r2SCAN+rVV10 predicts that monoclinic Pt₂SSe₂Te (P2₁) has a volume of 23.8 A^3/atom.
BEEF-vdW gives tetragonal Zr₂Nb₂Pd(101) (I4/mmm) (slab thickness = 9.8 Å) a work function φ of 3.47 eV.
r2SCAN+D3(BJ) gives Hf5SSe9 (Cm) (remark: doubtful) an electron band mass of 0.51 m₀.
PET-OMAD-S (machine-learned potential) predicts that a neutral Te-on-P antisite defect (Te_P) in rhombohedral La₂PTe (R3m) (28-atom supercell, referenced to the pure elements) has an E_f of 0.31 eV.
DFT-r2SCAN predicts that a B substitutional on N (B_N) (site 1 of 5) in triclinic Ti₂Nb₄CN₅ (P1) (substituted fraction x = 1/15) has a density of states N(E) averaged over approximately EF ± 0.4 eV of 0.398 states/eV per atom.
DFT-PBEsol gives monoclinic AcCN₂F(010) (P2₁/m) (slab thickness = 10.3 Å) a surface energy of 0.72 J/m².
PBEsol+DMFT predicts that a Nb substitutional on Ta (Nb_Ta) (site 2 of 2) in 6R-TaS₂ (substituted fraction x = 1/8) has a largest persistent d-electron local moment in the paramagnet of 0.254 Bohr magnetons and a largest instantaneous d-electron local moment of 1.707 Bohr magnetons.
DFT-HSE06 predicts that a Bi substitutional on Ta (Bi_Ta) in M-YTaO₄ (C2/c) (substituted fraction x = 1/4) has a lattice parameter along the a axis of 7.052 Å, a unit cell dimension b of 11.00 Å, a unit-cell parameter c of 5.097 Å, a ⟨d⟩ from the doped site to its 4 NNs of 2.009 Å and a relative change in volume per atom of 1.812 %.
DFT-HSE06 predicts that the (010) surface of Pb4SnS4Se (Imm2) (5.9 Å film) has an E_vac − E_CBM of 2.70 eV.
r2SCAN+rVV10 gives tetragonal SrPd₄Si₂ (P4₂/mnm) a density of states N(E) averaged over approximately EF ± 0.4 eV of 0.443 states/eV per atom.
DFT-PBEsol gives orthorhombic Sr₂TaNO₃ (Cmcm) (remark: doubtful) a low-frequency dielectric constant of 98.4.
r2SCAN+SOC predicts that tetragonal LaHf₂Ir₂(100) (I4/mmm) (slab thickness = 4.5 Å) has a surface energy of 1.64 J/m².